Computed values

crystal  space group  case  functional  remark  E<sub>f</sub> − E<sub>f</sub>,min for C sites, Al-rich limit bounded by zero native defect formation energy [eV]  E<sub>f</sub> − E<sub>f</sub>,min for C sites, Ti-rich limit bounded by zero native defect formation energy [eV]  ΔE<sub>f</sub> relative to the most stable C site (midpoint chemical potentials) [eV]
TiAl<sub>2</sub>  Cmmm, orthorhombic  vacancy–C defect pair (V<sub>Ti</sub>–C<sub>i</sub>), with b the longer of the a and b axes  r2SCAN  not checked against measurements  0.51  2.05  1.28